Task: estimate the r²SCAN+U result for Ca4MnO5 (space group I4/m).
Answer: B/G 1.57, longitudinal sound velocity 7.83 km/s, shear-wave speed cs 4.60 km/s, mean sound velocity vm 5.10 km/s, Debye characteristic temperature 642 K and κ_min 1.7 W/mK

Q: What does DFT (r2SCAN) give for CoZn6 (space group Cmmm) (remark: metallic, and in good metals electrons carry most of the heat)?
A: The B/G is 1.74, the longitudinal sound velocity is 4.82 km/s, the shear-wave speed cs is 2.75 km/s, the mean sound velocity vm is 3.06 km/s, the Debye characteristic temperature is 376 K and the κ_min is 0.98 W/mK.